Formula	Symmetry	System	Functional	Remark	Impurity solution energy relative to its pure element [eV]
V₂IrB₂	Pnnm	single magnesium impurity atom	r2SCAN meta-GGA	it replaces V; with a chemical potential of -1.17 eV for the replaced atom	0.34
rock-salt ScS	-	single copper impurity atom	r2SCAN meta-GGA	it replaces S; with a chemical potential of -4.1 eV for the replaced atom	-0.37
W2C	Pbcn	dilute Ir solute	r2SCAN meta-GGA	it replaces W; with a chemical potential of 0.0 eV for the replaced atom	1.28
Ir3Ge7	Im-3m	dilute Nb solute	r2SCAN meta-GGA	it replaces Ge; with a chemical potential of 0.0 eV for the replaced atom	0.16
ScAu	Pm-3m	dilute Si solute	r2SCAN meta-GGA	it replaces Au; with a chemical potential of -1.28 eV for the replaced atom	-0.80
epsilon-Cu₃Sn	Pmmn	single lanthanum impurity atom	r2SCAN meta-GGA	it replaces Sn; with a chemical potential of 0.0 eV for the replaced atom	0.40
MoN	P6₃/mmc	dilute Ba replacing Mo	r2SCAN meta-GGA	with a chemical potential of 0.0 eV for the replaced atom	4.37
Ti5Ge3	P63/mcm	dilute As solute	r2SCAN meta-GGA	it replaces Ge; with a chemical potential of -1.94 eV for the replaced atom	-2.60